| Crystal | Symmetry | Case | Method | Magnetic moment [μB per atom] |
|---|---|---|---|---|
| CoRh | P-6m2 | (11-20) slab, 4.0 Å film | DFT (PBE) | 1.47 |
| Al2Co | - | (001) thin film, about 8 Å thick, with Ga for the outermost Al | DFT (PBE) | 0.38 |
| MnSb | P63/mmc | (11-20) slab, 8.0 Å film | r2SCAN meta-GGA | 1.78 |
| VSi3C4 | P3m1 | (11-20) slab, 4.7 Å film | DFT (PBE) | 0.00 |